Calculated properties

## Be1 Cd2 S3 Se1 Zn1 [Pm]
DFT-PBEsol results
longitudinal sound speed in the polycrystalline material: 4.702 km/s
shear sound speed (polycrystalline): 2.364 km/s
θ_D from the mean sound velocity: 285.7 K